Simulation summary

Q: What does r2SCAN meta-GGA give for WTa (Fd-3m, No. 227) (remark: without LO-TO splitting)?
A: The top zone-centre optical mode is 198 cm^-1.

Q: What does r2SCAN meta-GGA give for MgSiP2 (Pna2_1, No. 33) (remark: without LO-TO splitting)?
A: The top zone-centre optical mode is 499 cm^-1.

Task: estimate the r2SCAN meta-GGA result for K3BiO4 (P-1) (remark: without LO-TO splitting).
Answer: top zone-centre optical mode 622 cm^-1

Q: What does r2SCAN+U give for NiCs2F6 (Fm-3m, No. 225) (remark: without LO-TO splitting)?
A: The top zone-centre optical mode is 639 cm^-1.

Q: What does r2SCAN meta-GGA give for Cu2YO4 (I4_1/a, No. 88) (remark: without LO-TO splitting)?
A: The top zone-centre optical mode is 643 cm^-1.

Q: What does r2SCAN meta-GGA give for ErRhSn (P-62m) (remark: without LO-TO splitting)?
A: The top zone-centre optical mode is 186 cm^-1.

Q: What does r2SCAN meta-GGA give for Sc2Ca3Si3O12 (Ia-3d, No. 230) (remark: without LO-TO splitting)?
A: The top zone-centre optical mode is 994 cm^-1.

Q: What does r2SCAN meta-GGA give for Sc2Se2S (Immm, No. 71) (remark: without LO-TO splitting)?
A: The top zone-centre optical mode is 295 cm^-1.

Task: estimate the r2SCAN+rVV10 result for Ba3B2S6 (C2/c, No. 15) (remark: without LO-TO splitting).
Answer: top zone-centre optical mode 862 cm^-1

Task: estimate the r2SCAN+U result for FeLaCaO4 (C222_1, No. 20) (remark: has imaginary modes; without LO-TO splitting).
Answer: top zone-centre optical mode 748 cm^-1

Q: What does r2SCAN meta-GGA give for Ba5Ta2O11 (C2/c, No. 15) (remark: has imaginary modes; without LO-TO splitting)?
A: The top zone-centre optical mode is 856 cm^-1.

Task: estimate the r2SCAN meta-GGA result for wurtz-stannite MnCu2SiSe4 (remark: without LO-TO splitting).
Answer: top zone-centre optical mode 409 cm^-1

Task: estimate the r2SCAN meta-GGA result for NbGaBaO5 (C2/c, No. 15) (remark: has imaginary modes; without LO-TO splitting).
Answer: top zone-centre optical mode 869 cm^-1

Task: estimate the r2SCAN+rVV10 result for CaSr2AsN (Imma, No. 74) (remark: has imaginary modes; without LO-TO splitting).
Answer: top zone-centre optical mode 430 cm^-1

Q: What does r2SCAN meta-GGA give for CuAl(SO4)2 (C2/m) (remark: has imaginary modes; without LO-TO splitting)?
A: The top zone-centre optical mode is 1267 cm^-1.

Q: What does r2SCAN+rVV10 give for AsOF3 (P1, No. 1) (remark: without LO-TO splitting)?
A: The top zone-centre optical mode is 905 cm^-1.